Calculated properties

MgCd2Ir2Ag (space group I4mm) by r²SCAN-L -> volume per atom 17.1 Å³/atom